First-principles data

## largely disordered CaZn on amorphous HfO2 with 7 O/nm² between them
r2SCAN with HSE06 band edges results
remark: a learned potential made the glass; doubtful
p-type Schottky barrier height: 4.492 eV

## CaTa/amorphous ZrO2 interface
r2SCAN with HSE06 band edges results
remark: a learned potential made the glass; doubtful
p-type Schottky barrier height: 4.346 eV

## PtRe on amorphous HfSiO4
r2SCAN with HSE06 band edges results
remark: a learned potential made the glass; doubtful
p-type Schottky barrier height: 3.901 eV

## crystalline Hf3AlN4/amorphous HfSiO4 interface, with 4.5 O/nm² at the interface
r2SCAN with HSE06 band edges results
remark: a learned potential made the glass; doubtful
p-type Schottky barrier height: 4.796 eV

## HfRu/amorphous HfO2 interface
r2SCAN with HSE06 band edges results
remark: a learned potential made the glass; doubtful
p-type Schottky barrier height: 4.138 eV

## Ta3Nb/amorphous SiO2 interface
r2SCAN with HSE06 band edges results
remark: a learned potential made the glass; doubtful
p-type Schottky barrier height: 5.215 eV

## crystalline Nb3Al/amorphous HfO2 interface, with 4.5 O/nm² at the interface
r2SCAN with HSE06 band edges results
remark: a learned potential made the glass; doubtful
p-type Schottky barrier height: 4.003 eV

## Al3Zn on amorphous ZrO2
r2SCAN with HSE06 band edges results
remark: a learned potential made the glass; doubtful
p-type Schottky barrier height: 4.222 eV

## amorphous B0.8Ti0.2O1.6 on GaN
r2SCAN with hybrid band edges results
remark: a learned potential made the glass
valence-band offset ΔE_v (barrier for holes): 1.834 eV

## crystalline MoTi/amorphous HfO2 interface, with 7 O/nm² at the interface
r2SCAN with HSE06 band edges results
remark: a learned potential made the glass; doubtful
p-type Schottky barrier height: 3.994 eV

## crystalline V/amorphous HfSiO4 interface, with 7 O/nm² at the interface
r2SCAN with HSE06 band edges results
remark: a learned potential made the glass; doubtful
p-type Schottky barrier height: 4.296 eV

## Ti3Mg on amorphous ZrO2
r2SCAN with HSE06 band edges results
remark: a learned potential made the glass; doubtful
p-type Schottky barrier height: 4.298 eV

## amorphous Y0.9Nb0.1O0.97N0.42/GaN insulator-semiconductor interface
r2SCAN with hybrid band edges results
remark: a learned potential made the glass
valence-band offset ΔE_v (barrier for holes): -0.247 eV

## crystalline Zr3TiC4 on amorphous Al2O3 with 2 O/nm² between them
r2SCAN with HSE06 band edges results
remark: a learned potential made the glass; doubtful
p-type Schottky barrier height: 4.808 eV

## MoRu/amorphous Al2O3 interface
r2SCAN with HSE06 band edges results
remark: a learned potential made the glass; doubtful
p-type Schottky barrier height: 4.284 eV

## amorphous Be0.9Si0.1O1.1/GaN insulator-semiconductor interface
r2SCAN with hybrid band edges results
remark: a learned potential made the glass
valence-band offset ΔE_v (barrier for holes): 2.207 eV